formula & symmetry & method & bulk modulus [GPa] & experiment \\
\hline
AlN & - & PBEsol & 201 & bulk modulus = 194 GPa (4-coordinated) \\
MnZnTiO4 & Imma & rigid-ion Morse (force field) & 142 & - \\
TaCo$_{6}$Ge$_{6}$ & P6/mmm, hexagonal & SevenNet-0 (machine-learned potential) & 182 & - \\
Ti$_{2}$S$_{3}$Se & P3m1, trigonal & LDA & 50 & - \\
TiGeO$_{4}$ & Cmmm, orthorhombic & PBE & 204 & - \\
In$_{4}$GeO$_{8}$ & C2/m, monoclinic & MACE-MPA-0 (machine-learned potential) & 76 & - \\
RuRhNi2Al4 & R-3m & SevenNet-0 (machine-learned potential) & 180 & - \\
MgZnSn$_{4}$O$_{10}$ & Amm2, orthorhombic & PBE & 134 & - \\